- Ag2HOI (Pnma, no. 62): DFT (r2SCAN) hole effective mass (harmonic mean over directions) 1.725 m_e
- Sr3ZrHfTiO9 (Amm2), at 10 GPa: DFT (PBEsol) hole effective mass (harmonic mean over directions) 1.267 m_e
- SnPbSi2O8 (Imm2), at 5 GPa: SCAN hole effective mass (harmonic mean over directions) 1.450 m_e
- Zn5S4Se (I-4m2, no. 119): DFT (PBEsol) hole effective mass (harmonic mean over directions) 0.354 m_e
- Mo2Se3Te (P3m1, no. 156), +1.5% biaxial strain in the (0001) plane: PBE+D3(BJ) hole effective mass (harmonic mean over directions) 0.985 m_e, ΔE vs. the undeformed cell 5.765 meV atom⁻¹, average in-plane stress (tensile positive) 2.892 GPa
- scandium yttrium aluminum nitride Sc3YAl2N6 (C2/m, no. 12): DFT (r2SCAN) hole effective mass (harmonic mean over directions) 0.381 m_e
- ZnSiO3 (zinc metasilicate) (C2/m, no. 12), +3% uniaxial strain along [010]: DFT-LDA (remark: doubtful) hole effective mass (harmonic mean over directions) 1.786 m_e
- LiAlSe2 (lithium aluminum selenide) (R-3m, no. 166): PBE+D3(BJ) hole effective mass (harmonic mean over directions) 0.482 m_e
- orthorhombic TiLa2O5, +2% biaxial strain in the (001) plane, other dimensions held: DFT (PBEsol) hole effective mass (harmonic mean over directions) 2.718 m_e, ΔE vs. the undeformed cell 10.32 meV atom⁻¹, average in-plane stress (tensile positive) 5.237 GPa
- CsCl-type rubidium chloride, -0.5% biaxial strain in the (110) plane: DFT (PBE) (remark: doubtful) hole effective mass (harmonic mean over directions) 1.428 m_e
- Tl3AsS3 (R3m, no. 160), +6.75% shear strain between [0001] and [11-20]: DFT (PBE) hole effective mass (harmonic mean over directions) 0.377 m_e
- BiPN2Cl4 (Cm, no. 8): DFT-LDA (remark: doubtful) hole effective mass (harmonic mean over directions) 3.194 m_e